{"compound": "rhombohedral Sc4Rh2PtZn", "space_group": "R-3m, rhombohedral", "method": "r²SCAN", "shear modulus [GPa]": 51.4, "tensile modulus [GPa]": 136, "negative ratio of transverse to axial strain": 0.33, "crystal density [g/cc]": 7.77, "bulk modulus under hydrostatic loading [GPa]": 130, "universal anisotropic index": 0.04}
{"compound": "monoclinic Ba2AuGaN", "space_group": "P21/m, monoclinic", "method": "r²SCAN+rVV10", "shear modulus [GPa]": 14.0, "tensile modulus [GPa]": 37.3, "negative ratio of transverse to axial strain": 0.33, "crystal density [g/cc]": 7.03, "bulk modulus under hydrostatic loading [GPa]": 33.3, "universal anisotropic index": 0.96}
{"compound": "hexagonal Ti3V2Ge3", "space_group": "P63/mcm, hexagonal", "method": "r²SCAN", "shear modulus [GPa]": 90.3, "tensile modulus [GPa]": 224, "negative ratio of transverse to axial strain": 0.24, "crystal density [g/cc]": 6.35, "bulk modulus under hydrostatic loading [GPa]": 144, "universal anisotropic index": 0.38}
{"compound": "orthorhombic IrPt2Cu", "space_group": "Cmmm, orthorhombic", "method": "r²SCAN", "shear modulus [GPa]": 122, "tensile modulus [GPa]": 320, "negative ratio of transverse to axial strain": 0.31, "crystal density [g/cc]": 18.9, "bulk modulus under hydrostatic loading [GPa]": 274, "universal anisotropic index": 0.38}
{"compound": "orthorhombic La3Ni4Si4", "space_group": "Immm, orthorhombic", "method": "r²SCAN", "shear modulus [GPa]": 41.6, "tensile modulus [GPa]": 111, "negative ratio of transverse to axial strain": 0.33, "crystal density [g/cc]": 6.24, "bulk modulus under hydrostatic loading [GPa]": 109, "universal anisotropic index": 0.19}
{"compound": "rhombohedral Sc2TiVO6", "space_group": "R3, rhombohedral", "method": "r²SCAN+U", "shear modulus [GPa]": 86.5, "tensile modulus [GPa]": 225, "negative ratio of transverse to axial strain": 0.30, "crystal density [g/cc]": 4.28, "bulk modulus under hydrostatic loading [GPa]": 186, "universal anisotropic index": 0.11}
{"compound": "triclinic Ba3Mn3N5", "space_group": "P-1, triclinic", "method": "r²SCAN", "shear modulus [GPa]": 35.2, "tensile modulus [GPa]": 91.4, "negative ratio of transverse to axial strain": 0.30, "crystal density [g/cc]": 5.72, "bulk modulus under hydrostatic loading [GPa]": 72.8, "universal anisotropic index": 0.52}
{"compound": "monoclinic Ag8ZnGa2", "space_group": "C2/m, monoclinic", "method": "r²SCAN", "shear modulus [GPa]": 25.0, "tensile modulus [GPa]": 69.1, "negative ratio of transverse to axial strain": 0.38, "crystal density [g/cc]": 9.64, "bulk modulus under hydrostatic loading [GPa]": 99.7, "universal anisotropic index": 2.7}
{"compound": "monoclinic KWO(P2O7)", "space_group": "P21/c, monoclinic", "method": "r²SCAN+U", "shear modulus [GPa]": 23.2, "tensile modulus [GPa]": 58.2, "negative ratio of transverse to axial strain": 0.25, "crystal density [g/cc]": 3.95, "bulk modulus under hydrostatic loading [GPa]": 37.4, "universal anisotropic index": 0.80}
{"compound": "monoclinic Ba2Ca3Pt2", "space_group": "C2/m, monoclinic", "method": "r²SCAN", "shear modulus [GPa]": 11.2, "tensile modulus [GPa]": 28.4, "negative ratio of transverse to axial strain": 0.27, "crystal density [g/cc]": 5.45, "bulk modulus under hydrostatic loading [GPa]": 16.4, "universal anisotropic index": 2.5}
{"compound": "CaAgIn3", "space_group": "I4mm", "method": "r²SCAN", "shear modulus [GPa]": 23.7, "tensile modulus [GPa]": 61.8, "negative ratio of transverse to axial strain": 0.30, "crystal density [g/cc]": 6.44, "bulk modulus under hydrostatic loading [GPa]": 52.4, "universal anisotropic index": 0.29}
{"compound": "tetragonal Ba7AgBi2O2", "space_group": "I4/mmm, tetragonal", "method": "r²SCAN+rVV10", "shear modulus [GPa]": 18.5, "tensile modulus [GPa]": 47.2, "negative ratio of transverse to axial strain": 0.28, "crystal density [g/cc]": 6.05, "bulk modulus under hydrostatic loading [GPa]": 34.7, "universal anisotropic index": 0.08}
{"compound": "cubic potassium hexabromoselenate(IV)", "space_group": "Fm-3m, cubic", "method": "r²SCAN+rVV10", "shear modulus [GPa]": 9.5, "tensile modulus [GPa]": 24.4, "negative ratio of transverse to axial strain": 0.28, "crystal density [g/cc]": 3.81, "bulk modulus under hydrostatic loading [GPa]": 18.8, "universal anisotropic index": 0.59, "experimental value": "bulk modulus = 16.7 GPa"}
{"compound": "hexagonal LaNiSb", "space_group": "P63/mmc, hexagonal", "method": "r²SCAN", "shear modulus [GPa]": 34.4, "tensile modulus [GPa]": 91.1, "negative ratio of transverse to axial strain": 0.33, "crystal density [g/cc]": 7.42, "bulk modulus under hydrostatic loading [GPa]": 85.0, "universal anisotropic index": 0.40}
{"compound": "orthorhombic ScTaC", "space_group": "Pmmn, orthorhombic", "method": "r²SCAN", "shear modulus [GPa]": 86.0, "tensile modulus [GPa]": 213, "negative ratio of transverse to axial strain": 0.24, "crystal density [g/cc]": 8.53, "bulk modulus under hydrostatic loading [GPa]": 120, "universal anisotropic index": 1.9}
{"compound": "monoclinic Sr6RhAu", "space_group": "C2/m, monoclinic", "method": "r²SCAN+rVV10", "shear modulus [GPa]": 9.7, "tensile modulus [GPa]": 24.5, "negative ratio of transverse to axial strain": 0.26, "crystal density [g/cc]": 4.00, "bulk modulus under hydrostatic loading [GPa]": 16.8, "universal anisotropic index": 0.69}